Simulation summary

According to BEEF-vdW, TaAg5 (P-62m) has an electronic density of states near the Fermi level (within about 0.2 eV) of 0.488 states/eV per atom.